First-principles data

In8Se [I4/mmm]; r²SCAN; atomic volume 26.5 Å^3/atom
tetragonal Hg1 Mg1 P4 Si2(110) surface [No. 82]; band alignment in G0W0 (on r2SCAN's bands) (remark: from the mean of two faces 0.4 eV apart); IP (G0W0) 6.31 eV; G0W0 electron affinity of the most stable surface 4.00 eV